Computed values

## NaLuO2 [P63/mmc], at 6 GPa
DSH results
calculated direct gap Eg,dir: 7.496 eV

## Ca2GeTe2F2 [P-4m2, #115]
PBEsol results
remark: doubtful: the cell is unstable against strain in DFT
C11: 85.56 GPa
C12: 26.47 GPa
C13: 37.23 GPa
C33: 86.94 GPa
C44: -41.98 GPa

## ZnZrSi [P-6m2, #187]
LDA results
atomic volume: 15.9 Å3/atom

## ZnHg3Te4 [P-43m]
PBEsol results
remark: without LO-TO splitting
maximum zone-center phonon frequency (no LO-TO splitting): 165 1/cm

## Mg2CdZnSe4 [Cm]
DD-r2SCANH results
calculated bandgap: 3.25 eV

## Bi2S2Te [C2/m], +0.75% uniaxial strain along [100]
HSE06+D3(BJ) results
calculated bandgap: 1.62 eV

## ZnNiLa2 [Fm-3m, #225], keeping the Y2NiZn lattice
optB88-vdW results
magnetic moment: 0.00 μB per atom

## RuNbP [F-43m, #216]
r2SCAN results
atomic volume: 16.4 Å3/atom

## LaGa2 [Fd-3m]
HSE06 results
N(E) within ~0.2 eV of EF: 0.507 states/eV per atom

## LaInO3 [P63/mmc], -3% uniaxial strain along [11-20], other dimensions held
PBEsol results
lowest ω_opt(Γ) (< 0 if imaginary): 66.49 1/cm
average high-frequency dielectric constant: 4.586
orientationally averaged refractive index in the long-wavelength limit: 2.142

## AlCdSbSe [R3m, #160], (0001) biaxial strain, ε = -3.6%
TASK results
calculated direct gap Eg,dir: 1.410 eV

## Cu4TaNb3O12 [C2]
PBEsol results
K0: 44 GPa

## BiSn3Cd2Au4Sb2 [I-42m, #121]
r2SCAN results
crystallographic density Dx: 10.02 g/cm3
average nearest-neighbor distance: 2.867 angstrom
a: 6.706 angstrom
lattice parameter c: 13.43 angstrom
avg. NN distance at the Cd site (4 neighbors): 2.854 angstrom

## Sc2SiTe [R-3m, #166], (10-10) biaxial strain, ε = -1%
WC results
calculated bandgap: 0.00 eV

## Mg2ZrLi [P4/mmm]
LDA results
enthalpy of formation: 0.00 eV/atom

## CaLaPt4 [Immm]
LDA (VWN) results
N(E) within ~0.2 eV of EF: 0.819 states/eV per atom